Computed values

F at the Σ17 (410)[001] symmetric tilt grain boundary in fcc Cu, one solute atom per 0.79 nm² by RPBE (remark: the same calculation in r2SCAN missed its lab check) → solute segregation energy to the lowest-energy site from a substitutional site in bulk Cu (negative if bound) -1.00 eV